According to LAK on r²SCAN geometries, a Zn atom (bonded to 4 O at 1.91 to 2.11 Å) in amorphous In-Ga-Zn oxide (In:Ga:Zn = 1:1:2) (defect-free, quenched sample 6) (remark: such values missed their lab check; a learned potential made the glass) has a ⁶⁷Zn C_Q of 24.4 MHz. At the DFT-r2SCAN level, a Zn atom (bonded to 3 O; to 4 O without the defect; 1.91 Å from the defect) at an O vacancy (charge 0; the missing O was bonded to 4 Zn; nearest metals Zn at 1.5 Å, Zn at 1.8 Å, Zn at 1.9 Å, Zn at 2.8 Å and Zn at 3.3 Å) in amorphous multicomponent oxide with In, Ga and Zn cations in a mole ratio of 1:1:4 (remark: such values missed their lab check; a learned potential made the glass) shows a ⁶⁷Zn C_Q of 16.8 MHz and an asymmetry parameter of the nuclear quadrupole interaction of 0.81.